First-principles data

## MnSnTeO6 (P321)
r2SCAN+U results
mean phonon frequency (Mn): 184 cm-1
mean phonon frequency (Sn): 207 cm-1
mean phonon frequency (Te): 261 cm-1
mean phonon frequency (O): 467 cm-1

## Bi6MnTe10 (R-3m)
r2SCAN+rVV10 results
mean phonon frequency (Bi): 69 cm-1
mean phonon frequency (Mn): 114 cm-1
mean phonon frequency (Te): 91 cm-1

## MgGaAlTe3Se (P1)
r2SCAN+rVV10 results
mean phonon frequency (Mg): 229 cm-1
mean phonon frequency (Ga): 165 cm-1
mean phonon frequency (Al): 289 cm-1
mean phonon frequency (Te): 103 cm-1
mean phonon frequency (Se): 138 cm-1

## ZnBeSi2N4 (I-4)
DFT-r2SCAN results
mean phonon frequency (Zn): 215 cm-1
mean phonon frequency (Be): 546 cm-1
mean phonon frequency (Si): 533 cm-1
mean phonon frequency (N): 660 cm-1

## CsTbZnSe3 (Cmcm)
r2SCAN+rVV10 results
mean phonon frequency (Cs): 58 cm-1
mean phonon frequency (Tb): 103 cm-1
mean phonon frequency (Zn): 142 cm-1
mean phonon frequency (Se): 139 cm-1

## K4P2O6·4H2O (Cc)
DFT-r2SCAN results
mean phonon frequency (K): 119 cm-1
mean phonon frequency (H): 1701 cm-1
mean phonon frequency (P): 590 cm-1
mean phonon frequency (O): 410 cm-1

## AsI3 (R-3)
r2SCAN+rVV10 results
mean phonon frequency (As): 131 cm-1
mean phonon frequency (I): 75 cm-1

## Ca4ZnO5 (I4)
DFT-r2SCAN results
mean phonon frequency (Ca): 246 cm-1
mean phonon frequency (Zn): 126 cm-1
mean phonon frequency (O): 351 cm-1

## BaSrGe (Pnma)
DFT-r2SCAN results
mean phonon frequency (Ba): 64 cm-1
mean phonon frequency (Sr): 102 cm-1
mean phonon frequency (Ge): 106 cm-1

## wurtzite MnSe
DFT-r2SCAN results
mean phonon frequency (Mn): 159 cm-1
mean phonon frequency (Se): 140 cm-1

## KCr(C2O4)2·2H2O (C2/m)
r2SCAN+U results
mean phonon frequency (K): 100 cm-1
mean phonon frequency (Cr): 327 cm-1
mean phonon frequency (H): 1672 cm-1
mean phonon frequency (C): 950 cm-1
mean phonon frequency (O): 498 cm-1

## BaZrGe2O7 (C2)
DFT-r2SCAN results
mean phonon frequency (Ba): 114 cm-1
mean phonon frequency (Zr): 225 cm-1
mean phonon frequency (Ge): 300 cm-1
mean phonon frequency (O): 443 cm-1

## CaZn2WN4 (Pmn21)
DFT-r2SCAN results
mean phonon frequency (Ca): 215 cm-1
mean phonon frequency (Zn): 169 cm-1
mean phonon frequency (W): 198 cm-1
mean phonon frequency (N): 531 cm-1

## TiSnNbO6 (P-31c)
r2SCAN+U results
mean phonon frequency: 354 cm-1
Debye temperature of the mean phonon frequency: 679 K
widest phonon gap: 17 cm-1
zero point energy: 65.8 meV/atom
isochoric specific heat at 298 K: 0.487 J/(g K)

## Er2Cu(SO4)2(TeO3)2 (P-1)
DFT-r2SCAN results
mean phonon frequency (Er): 128 cm-1
mean phonon frequency (Cu): 207 cm-1
mean phonon frequency (Te): 188 cm-1
mean phonon frequency (S): 687 cm-1
mean phonon frequency (O): 481 cm-1

## sinhalite (MgAlBO4)
DFT-r2SCAN results
mean phonon frequency (Mg): 338 cm-1
mean phonon frequency (Al): 437 cm-1
mean phonon frequency (B): 826 cm-1
mean phonon frequency (O): 555 cm-1